First-principles data

Q: What does GGA-PBE give for BaSr₂CdFe₂O₆ (space group Cm, No. 8)?
A: The mean distance from Sr to its 8 nearest neighbours is 2.715 Å and the mean distance from Ba to its 8 nearest neighbours is 2.773 Å.